scalar-relativistic r²SCAN gives an isolated pair of neutral Al and Si atoms (lowest electronic state found, the interaction energy over the bare nuclei's repulsion) (remark: not checked against measurements) a screening function Φ(R = 0.9 Å) of 0.0247, a screening function Φ(R = 1 Å) of 0.0187, a screening function Φ(R = 1.1 Å) of 0.0144, a screening function Φ(R = 1.2 Å) of 0.0111, a screening function Φ(R = 1.3 Å) of 0.00847 and a screening function Φ(R = 1.4 Å) of 0.00610.